Computed values

Formula	System	Method	Remark	Result
low-density a-InGaZnO4 (ρ = 5.53 g/cm³)	hydroxyl's O at interstitial H (charge +1)	r²SCAN with a full core hole	such values missed their lab check; a learned potential made the glass; some sites aren't minima in HSE06; some sites include a lasting rearrangement of the glass	shift of the onset of the O K-edge absorption (relative to the same atom without the defect, mean over the 7 sites where it's bonded to 1 Ga and 2 Zn) 1.88 eV; shift of the onset of the O K-edge absorption (relative to the same atom without the defect, mean over the 6 sites where it's bonded to 2 In) 1.73 eV; shift of the onset of the O K-edge absorption (relative to the same atom without the defect, mean over the 5 sites where it's bonded to 2 In and 1 Zn) 1.87 eV; shift of the onset of the O K-edge absorption (relative to the same atom without the defect, mean over the 3 sites where it's bonded to 3 In) 1.83 eV; shift of the onset of the O K-edge absorption (relative to the same atom without the defect, mean over the 4 sites where it's bonded to 1 In and 1 Ga) 1.70 eV; shift of the onset of the O K-edge absorption (relative to the same atom without the defect, mean over the 3 sites where it's bonded to 1 In, 1 Ga and 1 Zn) 1.88 eV
amorphous Ga-Zn oxide (Ga:Zn = 5:1)	O atom (neighbours Ga at 1.80 Å (which has 4 O), Ga at 1.86 Å (6 O), Ga at 2.33 Å (5 O); 3.69 Å from the defect) at an O vacancy (charge 0; the missing O was bonded to 3 Ga; nearest metals Ga at 1.3 Å, Ga at 1.4 Å, Ga at 3.0 Å, Ga at 3.2 Å and Ga at 3.5 Å)	r²SCAN with a full core hole	such values missed their lab check; a learned potential made the glass; includes a lasting rearrangement of the glass	shift of the onset of the O K-edge absorption (relative to the same atom without the defect) -0.41 eV; shift of the centroid of the O K-edge absorption (relative to the same atom without the defect) -0.04 eV
amorphous indium gallium zinc oxide with an atomic ratio of In:Ga:Zn = 2:3:1	O atom (neighbours Ga at 1.88 Å (which has 4 O), In at 2.13 Å (5 O), In at 2.17 Å (6 O); 2.78 Å from the defect) at an O vacancy (charge +2; the missing O was bonded to 2 In, 1 Ga and 1 Zn; nearest metals In at 2.0 Å, Zn at 2.0 Å, In at 2.4 Å, Ga at 2.6 Å and Ga at 3.6 Å)	LAK with a full core hole on r²SCAN geometries	such values missed their lab check; a learned potential made the glass	shift of the onset of the O K-edge absorption (relative to the same atom without the defect) -0.48 eV; shift of the centroid of the O K-edge absorption (relative to the same atom without the defect) -0.13 eV
amorphous oxide of In and Ga in the atomic ratio 2:1	O atom (neighbours Ga at 1.95 Å (which has 4 O), In at 2.23 Å (6 O), In at 2.24 Å (5 O), In at 2.35 Å (6 O); 2.42 Å from the defect) at an O vacancy (charge 0; the missing O was bonded to 2 In and 1 Ga; nearest metals In at 1.9 Å, In at 2.1 Å, Ga at 2.2 Å, In at 3.6 Å and In at 3.6 Å)	r²SCAN with a full core hole	such values missed their lab check; a learned potential made the glass; it may ionize in a larger cell	shift of the onset of the O K-edge absorption (relative to the same atom without the defect) -0.50 eV; shift of the centroid of the O K-edge absorption (relative to the same atom without the defect) -0.20 eV
amorphous oxide of In and Zn in the atomic ratio 1:5	O atom (neighbours In at 2.01 Å (which has 4 O), Zn at 2.01 Å (4 O), Zn at 2.12 Å (4 O), Zn at 2.27 Å (4 O); 2.29 Å from the defect) at an O vacancy (charge 0; the missing O was bonded to 1 In and 3 Zn; nearest metals Zn at 1.7 Å, Zn at 1.9 Å, Zn at 2.0 Å, In at 2.6 Å and Zn at 3.1 Å)	LAK with a full core hole on r²SCAN geometries	such values missed their lab check; a learned potential made the glass; it may ionize in a larger cell	shift of the onset of the O K-edge absorption (relative to the same atom without the defect) -0.83 eV; shift of the centroid of the O K-edge absorption (relative to the same atom without the defect) -0.54 eV